Calculated properties

SrSnO3 (space group P63mc) was studied in DFT-r2SCAN, where its conduction-band effective mass equals 0.38 m0.
Within SCAN, ZrGeSi2O8 (space group P3m1) is found to have a conduction-band effective mass of 0.71 m0.
TiO2 (space group P3_221) (-0.8% [1-100] uniaxial strain) was studied in GLLB-SC, where its conduction-band effective mass equals 1.42 m0. In the lab, unstrained TiO2 (anatase, I41/amd) shows an electron mass of 1 m_e (single crystal).
Within LAK, ordered Hg0.2Zn0.8Te (space group I-4) is found to have a conduction-band effective mass of 0.10 m0.
Within optB86b-vdW, SnBiSbTe4 (space group R3m) (remark: doubtful: the gap is so narrow that the bands may be inverted) is found to have a conduction-band effective mass of 0.11 m0.
Within GFN1-xTB (tight binding), ordered Mo0.75W0.25Se2 (space group Pmm2) (remark: doubtful) is found to have a conduction-band effective mass of 1.11 m0.
Mg4ZrSnO8 (space group P2/m) (under biaxial strain of +1.5% in the (001) plane) was studied in DFT-r2SCAN, where its conduction-band effective mass equals 0.43 m0.
hexagonal InGaO3 (space group P63/mmc) (+1% biaxial strain in the (0001) plane) was studied in rev-vdW-DF2, where its conduction-band effective mass equals 0.18 m0.
MgCd2S3 (space group P6_3mc) (under biaxial strain of +2% in the (10-10) plane) was studied in DFT-PBE, where its conduction-band effective mass equals 0.17 m0.
Within DFT-PBE, W3MoS4Se4 (space group Pm) (remark: doubtful) is found to have a conduction-band effective mass of 0.63 m0.
Within DFT-r2SCAN, MnGa2O4 (space group Fd-3m) is found to have a conduction-band effective mass of 0.29 m0.
BaPbZr2O6 (space group I-42m) was studied in DFT-PBEsol (remark: doubtful), where its conduction-band effective mass equals 0.48 m0.